* Ga₄Fe₃Mn (space group P4/mmm): rMS-RPBEl D(E) averaged from about 0.2 eV below to about 0.2 eV above EF 0.686 states/eV per atom, spin polarization near EF -56.49 %, maximum spin magnetic moment on a single atom 2.525 Bohr magnetons
* ZnIrLaCa (space group Amm2): rev-vdW-DF2 D(E) averaged from about 0.2 eV below to about 0.2 eV above EF 0.694 states/eV per atom, avg. Fermi velocity vF 3.525 10⁵ m/s
* ordered Si₂.₅Sn₁.₅C (space group Cm), at a pressure of 5 GPa: OFR2 D(E) averaged from about 0.2 eV below to about 0.2 eV above EF 0.185 states/eV per atom
* ScB₃N₄ (space group Imm2): rev-vdW-DF2 D(E) averaged from about 0.2 eV below to about 0.2 eV above EF 0.208 states/eV per atom
* CdAuSb (space group P63mc), on the lattice of MgAuSb: HSE D(E) averaged from about 0.2 eV below to about 0.2 eV above EF 0.253 states/eV per atom
* PbSi₄C₄Sn (space group Cm): DFT-LDA D(E) averaged from about 0.2 eV below to about 0.2 eV above EF 0.145 states/eV per atom
* ordered Hf₀.₅Ti₀.₅Rh₃ (space group P4/mmm), -1.2% isotropic strain within the (001) plane: HSE D(E) averaged from about 0.2 eV below to about 0.2 eV above EF 0.593 states/eV per atom, strain-induced change in total energy 5.053 meV atom⁻¹, mean biaxial stress (tension positive) -5.106 GPa
* SnTaZrSe₆ (space group Cm): HSEsol D(E) averaged from about 0.2 eV below to about 0.2 eV above EF 0.198 states/eV per atom
* Ni₅Fe₄ (space group I4/mmm): GGA-PBEsol D(E) averaged from about 0.2 eV below to about 0.2 eV above EF 1.060 states/eV per atom, spin polarization near EF -68.09 %, maximum spin magnetic moment on a single atom 2.643 Bohr magnetons
* NiCoZr₂Si₂ (space group C2/m): OFR2 D(E) averaged from about 0.2 eV below to about 0.2 eV above EF 0.586 states/eV per atom
* SnCd₄Se₅ (space group R-3m): DFT-LDA D(E) averaged from about 0.2 eV below to about 0.2 eV above EF 0.129 states/eV per atom
* CuNiLa₂ (space group Amm2): OFR2 D(E) averaged from about 0.2 eV below to about 0.2 eV above EF 0.993 states/eV per atom, avg. Fermi velocity vF 3.099 10⁵ m/s
* BaMgCu2P2 (space group P-3m1): HSE03 D(E) averaged from about 0.2 eV below to about 0.2 eV above EF 0.044 states/eV per atom
* ZrTaS2Te2 (space group P3m1), -3.6% uniaxial strain along [1-100]: r²SCAN D(E) averaged from about 0.2 eV below to about 0.2 eV above EF 0.533 states/eV per atom
* SrCd2Pt (space group Cmcm): DFT-LDA D(E) averaged from about 0.2 eV below to about 0.2 eV above EF 0.473 states/eV per atom
* Ir₃MnLa₂P₄ (space group P-4m2): r²SCAN D(E) averaged from about 0.2 eV below to about 0.2 eV above EF 0.413 states/eV per atom, Hill shear modulus 86.12 GPa, Young's modulus E in the Hill approximation 220.9 GPa, single-crystal elastic constant C11 295.6 GPa, single-crystal elastic constant C12 124.5 GPa, single-crystal elastic constant C13 108.7 GPa